Compound  System  Theory  Remark  Transition-state energy (relative to the separated reactants) [eV]  Activation barrier (from the adsorbed state) [eV]
amorphous SiO2 with 4.1 OH per 100 Å² of surface  reaction [C7H17NO2Si]H* + Hf(NMe2)4 → [C7H17NO2Si]Hf(NMe2)3* + HNMe2 (Hf(NMe2)4 = tetrakis(dimethylamido)hafnium) at a full inhibitor layer of (3-aminopropyl)triethoxysilane (bound by APTES + H* → SiC7H18NO2* + C2H6O; 1.4 per nm²), lateral cell area: 1.45 nm²  ωB97M-V//r²SCAN+rVV10  not checked against measurements; a higher saddle may lie on the way; one patch of a glass that a learned potential made; the slab has a lower form  -0.21  0.66